Q: What does PBEsol give for a substitutional Sr impurity at the Ba site in hexagonal BaTaSe3 (#194) (1-in-6 replacement)?
A: The N(E) within ~0.4 eV of E_F is 0.369 states/eV per atom.

Q: What does PBEsol give for a substitutional Pt impurity at the Au site (site 1 of 3) in rhombohedral AuSnSb (#146) (1-in-12 replacement)?
A: The N(E) within ~0.4 eV of E_F is 0.483 states/eV per atom.

Task: estimate the PBEsol result for As substituting for Se (next to 3 Cd and 1 Mg) in MgCd6ZnSe8 (I-4m2) (1 in 16) (remark: doubtful).
Answer: total spin moment m_s of the cell 0.985 Bohr magnetons and maximum local spin moment 0.297 Bohr magnetons

Q: What does vdW-DF2 give for tetragonal Ba4SnS5 (#87)?
A: The cell volume per atom is 34.1 Å3/atom.

Task: estimate the PBEsol result for tetragonal WMoSi2 (#99).
Answer: N(E) within ~0.4 eV of E_F 0.323 states/eV per atom

Q: What does PBEsol give for a substitutional Ge impurity at the P site (6-fold site) in triclinic In2PSb (#2) (1-in-9 replacement)?
A: The substitution energy is 0.44 eV.

Task: estimate the PBEsol result for FeAsSb (P2/m).
Answer: N(E) within ~0.4 eV of E_F 0.651 states/eV per atom

Task: estimate the r²SCAN result for orthorhombic MoNb2W5 (#63).
Answer: cell volume per atom 16.3 Å3/atom

Q: What does PBEsol give for neutral antisite Ag on the Sn sublattice (site 2 of 3) in orthorhombic AgSn5 (#69) (24-atom supercell)?
A: The mean radial displacement of the defect's first coordination shell (positive outward) is -0.257 angstrom and the largest atomic shift in the host crystal is 0.634 angstrom.

Task: estimate the HSE06 result for a neutral Y-site vacancy (next to 2 P and 3 S) in monoclinic Y8P3S4 (#12) (30-atom simulation cell, with respect to the elemental phases) (remark: doubtful: it includes the strain energy of another functional's geometry).
Answer: E_form 2.76 eV

Task: estimate the vdW-DF-C09 result for the (110) surface of cubic ScHfIrPd (#216) (11.5 Å thick layer).
Answer: E_vac − E_F 3.55 eV

Q: What does r2SCAN+SOC give for trigonal Zr2Ta2AlC3 (#156)?
A: The N(E) within ~0.4 eV of E_F is 0.313 states/eV per atom.

Q: What does PBEsol give for orthorhombic WPd5Pt3 (#44)?
A: The formation energy from the elements is -0.19 eV atom⁻¹.

Task: estimate the HLE16 result for a 2D slab of orthorhombic PdGeS3 (#36) (1L).
Answer: calculated smallest valence-to-conduction band gap at the same k-point 1.256 eV

Task: estimate the r²SCAN result for a neutral Al interstitial in tetragonal Sc12ZrAl3 (#123) (32-atom supercell).
Answer: largest atomic shift in the host crystal 0.778 angstrom

Task: estimate the r2SCAN+SOC result for a substitutional Ti impurity at the Si site in linzhiite (FeSi2) (1-in-16 replacement).
Answer: substitution energy 0.15 eV

Q: What does r2SCAN+D3(BJ)-ATM give for a 2D slab of monoclinic Sn4PtS8Se2 (#8) (layer count 2)?
A: The energy of cleavage is 0.24 J/m2.

Task: estimate the r²SCAN result for monoclinic Y2Ta2C3 (#12).
Answer: cell parameter a 11.73 angstrom, lattice parameter b 3.388 angstrom, c-axis lattice parameter 5.785 angstrom, density 8.783 g cm⁻³, mean distance to the closest neighbouring atom 2.244 angstrom and β (conventional cell) 108.7 °

Task: estimate the HSE06 result for a substitutional P impurity at the N site in hexagonal Hf4InGaN2 (#187) (1-in-8 replacement).
Answer: N(E) within ~0.4 eV of E_F 0.275 states/eV per atom

Q: What does r²SCAN give for a substitutional Nb impurity at the Ta site (4-fold site) in orthorhombic Ta5B2Ge (#69) (1-in-20 replacement)?
A: The substitution energy is -0.02 eV.

Q: What does r²SCAN give for a substitutional O impurity at the P site (site 5 of 6) in orthorhombic Ga3Al5P8 (#38) (1-in-16 replacement)?
A: The cell parameter a is 3.844 angstrom, the lattice parameter b is 7.687 angstrom, the c-axis lattice parameter is 21.58 angstrom, the average of the 4 shortest interatomic distances from the doping site is 2.139 angstrom and the relative variation of the volume per atom is -2.555 %.

Q: What does r²SCAN give for the (110) surface of tetragonal VHfTaC3 (#107) (4.4 Å thick layer)?
A: The N(E) within ~0.2 eV of E_F is 0.443 states/eV per atom.

Q: What does r²SCAN give for a substitutional Ga impurity at the Hg site (site 3 of 4) in monoclinic CdHg2Te3 (#6) (1-in-8 replacement)?
A: The substitution energy is 0.16 eV.

Q: What does HISS give for a substitutional Cu impurity at the Ir site in hexagonal Mo2Ir3Rh3 (#187) (1-in-9 replacement)?
A: The N(E) within ~0.4 eV of E_F is 0.539 states/eV per atom.